Calculated properties

According to r²SCAN + spin-orbit coupling, Pd₃ScTi₂ [Cmmm] has an orbital moments (spins along b, Sc) of 0.005 μB. According to r²SCAN + spin-orbit coupling, CrNbZr [Imma] has a magnetic anisotropy constant of 0.036 MJ/m³ and a magnetic anisotropy energy of 0.012 meV per magnetic atom. According to r2SCAN, Au₆CaSr₂ [P6/mmm] has a field gradient Vzz (Au) of 26.0 ×10²¹ V/m², a field gradient's asymmetry (Au) of 0.14, a quadrupole coupling size (Au) of 343 MHz and a highest NQR line (Au) of 172 MHz. According to r²SCAN shifted to the HSE06 gap + spin-orbit coupling, PbSe [P6₃/mmc] has a direct absorption at 589 nm of 41 per μm. According to r2SCAN, Al₂GaN₃ [Cm] (remark: signs depend on the cell's orientation) has a Pockels coefficient (r51) of -0.84 pm/V, a Pockels coefficient (r11) of 0.82 pm/V, a Pockels coefficient (r13) of -0.73 pm/V, a Pockels coefficient (r21) of -0.58 pm/V, a Pockels coefficient (r33) of 0.41 pm/V and a Pockels coefficient (r62) of -0.39 pm/V. At the r2SCAN level, Al₃Co₃Si [R3̄m] shows a width of hyperbolic range of 0.00 eV. At the HSE06 + spin-orbit coupling level, electrons in Na3RhCl6 [P-31c] shows a highest power factor over relaxation time (300 K) of 10 ×10¹⁰ W/(m K² s), a highest power factor over relaxation time (600 K) of 11 ×10¹⁰ W/(m K² s) and a highest power factor over relaxation time (900 K) of 10 ×10¹⁰ W/(m K² s). According to HSE06, interstitial H in IrP2 [P21/c] (remark: further charges may be stable) has a transition level above valence band (+1/-1) of 0.97 eV and a transition level below conduction band (+1/-1) of 0.20 eV. At the HSE06 + spin-orbit coupling level, Ba₂PSbSn [P2₁/m] shows a undoped Seebeck coefficient (second, 300 K) of -64 μV/K. According to r2SCAN, the 193Ir Mössbauer resonance in IrMn₃ [P6₃/mmc] has a quadrupole splitting (Ir) of 1.23 mm/s, a field gradient Vzz (Ir) of 7.25 ×10²¹ V/m² and a field gradient's asymmetry (Ir) of 0.80. At the r²SCAN + spin-orbit coupling level, positive charge carriers (holes) in Ba₃O₁₂Sb₂SrY₂ [R3] shows a highest power factor over relaxation time (300 K) of 29 ×10¹⁰ W/(m K² s), a highest power factor over relaxation time (600 K) of 42 ×10¹⁰ W/(m K² s) and a highest power factor over relaxation time (900 K) of 47 ×10¹⁰ W/(m K² s). According to r²SCAN + spin-orbit coupling, Ni3Pt [P63/mmc] has an orbital moments (spins along c, Ni) of 0.044 μB and an orbital moments (spins along a, Ni) of 0.046 μB. According to r2SCAN, Ta2V2AuC3 [P63/mmc] has a field gradient Vzz (Au) of -23.1 ×10²¹ V/m², a field gradient's asymmetry (Au) of 0.06, a quadrupole coupling size (Au) of 306 MHz and a highest NQR line (Au) of 153 MHz. According to r²SCAN with HSE06 band edges, interstitial N in CHf₂N₄ [P3̄m1] (chemical potential limit: equilibrium with host decomposition phases) (remark: further charges may be stable) has a formation energy with Fermi level at valence band top (charge +3) of 1.18 eV. According to r²SCAN + spin-orbit coupling, Co₂CuMnN [P4/mmm] has an orbital moments (spins along c, Mn) of 0.011 μB, an orbital moments (spins along c, Co) of 0.040 μB and an orbital moments (spins along a, Mn) of 0.012 μB. At the HSE06 + spin-orbit coupling level, SrCuScSe2S [Cmcm] shows a undoped Seebeck coefficient (c, 900 K) of 27 μV/K.